With PBEsol, we obtain for a vanadium atom occupying a Si lattice site in low cristobalite (SiO₂) (substituted fraction x = 1/8) a cell spin magnetic moment of 1 μ_B and a maximum spin magnetic moment on a single atom of 0.761 μ_B.
Calculations on Nb₃Mo₂Ru (space group Cmmm) with GAM (remark: doubtful: it includes the strain energy of another functional's geometry) yield a formation energy per atom of -0.20 eV per atom.
With PET-OMAD-S (machine-learned potential), we obtain for NbV₂Ru₆Zn₃ (space group Immm) a transverse acoustic velocity vT in polycrystalline form of 3.007 km/s and a Debye temperature from elastic constants of 421.9 K.
With r²SCAN, we obtain for the (110) surface of Sr4RhAg2 (space group C2/m) (13.2 Å film) a specific surface energy of 0.64 J/m^2.